Calculated properties

| Formula | Case | Method | Remark | Result |
|---|---|---|---|---|
| Si vacancy (V_Si) near the interface of a coherent Si$_{0.75}$Ge$_{0.25}$ film on Si(001) | depth 2.1 Å in Si$_{0.75}$Ge$_{0.25}$ from interface 1, 4 Si nearest neighbours | HSE06 | one site in one model; this method missed its lab check; includes rebonding | vertical level above valence band of Si0.75Ge0.25 (charge -2 to -1) 0.47 eV; relaxation energy after the vertical transition (charge -2 to -1) 0.17 eV; mass-weighted displacement ΔQ between the charge states (-1/-2) 7.2 amu^½ Å |
| near-interface Si dangling bond with one Si–Si and two Si–O back bonds in a stack of SiO$_2$ on Si$_{0.75}$Ge$_{0.25}$(110) coherently strained to Si | at a depth of 1.4 Å in amorphous SiO$_2$ from interface 1 | HSE06 | one site in one model; one charge is only metastable; this method missed its lab check | vertical level above valence band of Si0.75Ge0.25 (charge -1 to 0) 0.66 eV; relaxation energy after the vertical transition (charge -1 to 0) 0.57 eV; mass-weighted displacement ΔQ between the charge states (0/-1) 3.1 amu^½ Å |